DFT results

Formula  Space group  Method  Result
Y₈Al  I4/mmm  r2SCAN  4d-projected local density of states at the Fermi level per eV per yttrium atom 1.01; 3p-projected local density of states at the Fermi level per eV per aluminum atom 0.43
Mn₄GeC₂As  P-6m2  r2SCAN  3d-projected local density of states at the Fermi level per eV per manganese atom 0.44; 4s-projected local density of states at the Fermi level per eV per germanium atom 0.029; 4p-projected local density of states at the Fermi level per eV per germanium atom 0.14; 2p-projected local density of states at the Fermi level per eV per carbon atom 0.13; 4s-projected local density of states at the Fermi level per eV per arsenic atom 0.062; 4p-projected local density of states at the Fermi level per eV per arsenic atom 0.27
CaZn₂Sn₂  C2/m  r2SCAN  3d-projected local density of states at the Fermi level per eV per calcium atom 0.066; 3d-projected local density of states at the Fermi level per eV per zinc atom 0.003; 5s-projected local density of states at the Fermi level per eV per tin atom 0.023; 5p-projected local density of states at the Fermi level per eV per tin atom 0.091
CuAuTe2  C2/m  r2SCAN+rVV10  3d-projected local density of states at the Fermi level per eV per copper atom 0.12; 5d-projected local density of states at the Fermi level per eV per gold atom 0.091; 5s-projected local density of states at the Fermi level per eV per tellurium atom 0.012; 5p-projected local density of states at the Fermi level per eV per tellurium atom 0.39
MgGe₂  R-3m  r2SCAN  4s-projected local density of states at the Fermi level per eV per germanium atom 0.055; 4p-projected local density of states at the Fermi level per eV per germanium atom 0.19
TaRhGa  P-6m2  r2SCAN  5d-projected local density of states at the Fermi level per eV per tantalum atom 0.61; 4d-projected local density of states at the Fermi level per eV per rhodium atom 0.30; 4s-projected local density of states at the Fermi level per eV per gallium atom 0.016; 4p-projected local density of states at the Fermi level per eV per gallium atom 0.17
Sr2CuIn  Amm2  r2SCAN  4d-projected local density of states at the Fermi level per eV per strontium atom 0.73; 3d-projected local density of states at the Fermi level per eV per copper atom 0.10; 5s-projected local density of states at the Fermi level per eV per indium atom 0.025; 5p-projected local density of states at the Fermi level per eV per indium atom 1.03
Sr2CrPd3As4  P-4m2  r2SCAN  4d-projected local density of states at the Fermi level per eV per strontium atom 0.25; 3d-projected local density of states at the Fermi level per eV per chromium atom 1.01; 4d-projected local density of states at the Fermi level per eV per palladium atom 0.38; 4s-projected local density of states at the Fermi level per eV per arsenic atom 0.040; 4p-projected local density of states at the Fermi level per eV per arsenic atom 0.47
NbRh2Al3  P4/mmm  r2SCAN  4d-projected local density of states at the Fermi level per eV per niobium atom 0.79; 4d-projected local density of states at the Fermi level per eV per rhodium atom 0.46; 3p-projected local density of states at the Fermi level per eV per aluminum atom 0.16
MgHfAu₂  Fm-3m  r2SCAN  5d-projected local density of states at the Fermi level per eV per hafnium atom 1.18; 5d-projected local density of states at the Fermi level per eV per gold atom 0.12
Ca₃Ir₄Ga₄  I-43m  r2SCAN  3d-projected local density of states at the Fermi level per eV per calcium atom 0.20; 5d-projected local density of states at the Fermi level per eV per iridium atom 0.46; 4s-projected local density of states at the Fermi level per eV per gallium atom 0.054; 4p-projected local density of states at the Fermi level per eV per gallium atom 0.29
YMg₆Zn₆  Immm  r2SCAN  4d-projected local density of states at the Fermi level per eV per yttrium atom 0.72; 3d-projected local density of states at the Fermi level per eV per zinc atom 0.005
KNiFe₂Cl₈  C2/m  r2SCAN+U+rVV10  3d-projected local density of states at the Fermi level per eV per nickel atom 0.030; 3d-projected local density of states at the Fermi level per eV per iron atom 2.82; 3p-projected local density of states at the Fermi level per eV per chlorine atom 0.20
SrNi₂Pt  R-3m  r2SCAN  4d-projected local density of states at the Fermi level per eV per strontium atom 0.11; 3d-projected local density of states at the Fermi level per eV per nickel atom 0.79; 5d-projected local density of states at the Fermi level per eV per platinum atom 0.57
HfZr₃Pd₄  Pm  r2SCAN  5d-projected local density of states at the Fermi level per eV per hafnium atom 0.94; 4d-projected local density of states at the Fermi level per eV per zirconium atom 1.10; 4d-projected local density of states at the Fermi level per eV per palladium atom 0.15
Y₅Sn₄  Pnma  r2SCAN  4d-projected local density of states at the Fermi level per eV per yttrium atom 0.55; 5s-projected local density of states at the Fermi level per eV per tin atom 0.019; 5p-projected local density of states at the Fermi level per eV per tin atom 0.30
Ca₂Ni₂Zn  C2/c  r2SCAN  3d-projected local density of states at the Fermi level per eV per calcium atom 0.28; 3d-projected local density of states at the Fermi level per eV per nickel atom 0.39; 3d-projected local density of states at the Fermi level per eV per zinc atom 0.010
Hf2TaIr  P4/mmm  r2SCAN  5d-projected local density of states at the Fermi level per eV per hafnium atom 0.63; 5d-projected local density of states at the Fermi level per eV per tantalum atom 0.83; 5d-projected local density of states at the Fermi level per eV per iridium atom 0.49
PbAlTeO₆  P-31c  r2SCAN  6s-projected local density of states at the Fermi level per eV per lead atom 0.71; 6p-projected local density of states at the Fermi level per eV per lead atom 0.016; 3p-projected local density of states at the Fermi level per eV per aluminum atom 0.019; 5s-projected local density of states at the Fermi level per eV per tellurium atom 0.009; 5p-projected local density of states at the Fermi level per eV per tellurium atom 0.021; 2p-projected local density of states at the Fermi level per eV per oxygen atom 0.21
MgHf₂Rh₃  P4/mmm  r2SCAN  5d-projected local density of states at the Fermi level per eV per hafnium atom 0.40; 4d-projected local density of states at the Fermi level per eV per rhodium atom 0.43
Hf4SiC2  Cmcm  r2SCAN  5d-projected local density of states at the Fermi level per eV per hafnium atom 0.46; 3p-projected local density of states at the Fermi level per eV per silicon atom 0.18; 2p-projected local density of states at the Fermi level per eV per carbon atom 0.092
Zr₂VAu  P4/mmm  r2SCAN  4d-projected local density of states at the Fermi level per eV per zirconium atom 0.82; 3d-projected local density of states at the Fermi level per eV per vanadium atom 0.58; 5d-projected local density of states at the Fermi level per eV per gold atom 0.12
CaPd₂Zn₂  I4/mmm  r2SCAN  3d-projected local density of states at the Fermi level per eV per calcium atom 0.28; 4d-projected local density of states at the Fermi level per eV per palladium atom 0.11; 3d-projected local density of states at the Fermi level per eV per zinc atom 0.007
Sc4PdCu2Al  R-3m  r2SCAN  3d-projected local density of states at the Fermi level per eV per scandium atom 0.89; 4d-projected local density of states at the Fermi level per eV per palladium atom 0.12; 3d-projected local density of states at the Fermi level per eV per copper atom 0.12; 3p-projected local density of states at the Fermi level per eV per aluminum atom 0.33